First-principles data

BN (space group F-43m), interstitial Cr, neutral
functional: r2SCAN
Cr–N distance (5th to 6th nearest N atoms): 2.00 Å